DFT results

Compound, Symmetry, Case, Functional, Volume per atom [A^3/atom]
Ba₂Mg₁₅Al₂, R-3m, -, r2SCAN+rVV10, 25.2
Ba₇NiTa₁₆O₄₈, Cm, -, DFT (PBEsol), 15.2
SnTe2, P-3m1, -, rev-vdW-DF2, 31.3
Zr₅Rh₃, P6₃/mcm, -, r2SCAN meta-GGA, 19.2
KGe26Te27, Fm-3m, no spin, HSEsol, 26.1
BaAg₂SiSe₄, I-42m, -, HSE06 hybrid DFT, 26.5
In3SbTe2, Immm, -, r2SCAN+rVV10, 28.8
TaPt4, I4/m, -, r2SCAN meta-GGA, 15.6
Na2ZnSnS4, I-4, -, PBE0, 24.9
Y₁₆C₇AsS₈, P-1, -, HSE06 hybrid DFT, 19.4
MgMn₅O₈, I-4m2, -, r2SCAN+U, 11.1
BaTi₄O₉, Pmmn, -, r2SCAN+U, 12.5
GdRu₄Sn₄Sb₂, I-42m, -, r2SCAN meta-GGA, 21.0
Ni₂PtSi₄, C2/m, -, r2SCAN meta-GGA, 13.5
MgZr₂O₅, Cmcm, -, HSE06 hybrid DFT, 13.4
Sc₂TlP, R-3m, -, HSE06 hybrid DFT, 22.0